{"formula": "monoclinic Mo₃SSe₄Te", "sg": "Cm", "case": "P on the Se site (P_Se) (site 1 of 4), 1 in 12", "xc": "PBE+D3(BJ)", "remark": "doubtful: the moment doesn't fit the electron count, so bands are partly filled on this k-mesh", "total magnetic moment per cell [μ_B]": 0.536, "maximum atom-resolved spin moment [μ_B]": 0.051}
{"formula": "beta-Si₃N₄", "case": "C on the N site (C_N) (site 2 of 2), 1 in 16", "xc": "LDA", "total magnetic moment per cell [μ_B]": 1, "maximum atom-resolved spin moment [μ_B]": 0.703}
{"formula": "cotunnite (PbCl₂)", "sg": "Pnma", "case": "neutral Cl vacancy defect (Vac_Cl) (4-fold site), 24-atom cell", "xc": "PBEsol", "total magnetic moment per cell [μ_B]": 1, "maximum atom-resolved spin moment [μ_B]": 0.120}
{"formula": "Cu2FeSnS4", "sg": "Fmm2", "case": "Ag substituting for Cu, 1 in 8", "xc": "r²SCAN+rVV10", "total magnetic moment per cell [μ_B]": 0.000, "maximum atom-resolved spin moment [μ_B]": 3.202}
{"formula": "cubic Ge₃N₄", "sg": "I-43d", "case": "Bi on the Ge site (Bi_Ge), 1 in 12", "xc": "r2SCAN", "total magnetic moment per cell [μ_B]": 0.926, "maximum atom-resolved spin moment [μ_B]": 0.144}
{"formula": "zinc-blende CdSe", "sg": "F-43m", "case": "Cu on the Cd site (Cu_Cd), 1 in 16", "xc": "RPBE", "remark": "doubtful", "total magnetic moment per cell [μ_B]": 0.977}
{"formula": "matlockite-type SrFCl", "sg": "P4/nmm", "case": "O substituting for F, 25% O", "xc": "vdW-DF-C09", "total magnetic moment per cell [μ_B]": 1, "maximum atom-resolved spin moment [μ_B]": 0.750}
{"formula": "trigonal HfSiC₂", "sg": "P3m1", "case": "P on the C site (P_C) (site 3 of 6), 16.7% P", "xc": "r2SCAN", "remark": "doubtful", "total magnetic moment per cell [μ_B]": 0.086, "maximum atom-resolved spin moment [μ_B]": 0.038}